PET-MAD-S 1.6+D3(BJ) (machine-learned potential) predicts that Al2SeS in R3m has a ΔHf of -0.92 eV atom⁻¹.
PBEsol gives Sc₂SnAs in R-3m a ΔHf of -1.01 eV atom⁻¹.